Calculated properties

* interstitial C near the nitrided SiO$_{2}$/4H-SiC(11$\bar{2}$0) interface, 0.9 Å into the 4H-SiC from interface 2, bonded to 1 C + 2 Si at charge +2, bonded to 4 Si at charge -2: DFT-r2SCAN (remark: one site in one model; the defect moves or rebonds away from this site; its depth differs with its charge; the same calculation in HSE06 missed its lab check) effective correlation energy U_eff at charge state +1 1.36 eV
* V_Ge near the SiO$_{2}$/Si$_{0.5}$Ge$_{0.5}$(001) interface with Si$_{0.5}$Ge$_{0.5}$ coherently strained to Si, 2.1 Å into the Si0.5Ge0.5 from interface 1, at a site bonded to 2 Ge + 2 Si: DFT-r2SCAN (remark: one site in one model; the defect moves or rebonds away from this site; includes a wider rearrangement of the stack; the carrier is trapped on other atoms nearby; its rebonding leaves an atom further out short of a bond; the same calculation in HSE06 missed its lab check) effective correlation energy U_eff at charge state 0 0.52 eV, effective correlation energy U_eff at charge state -1 0.28 eV